Calculated properties

β-YF3-type YbF3, (010) surface plane, 6.8 Å thick by DFT-PBEsol → mean distance to the nearest neighbour 2.186 Å, distance between the film's outermost nuclei 5.827 Å, shortest distance between two atoms 2.159 Å